First-principles data

formula & functional & remark & energy of formation from the elements within the RPA [eV per atom] \\
\hline
C15 TiCr$_2$ & the RPA on formation and cohesion (on r2SCAN's orbitals) & from hcp Ti & -0.10 \\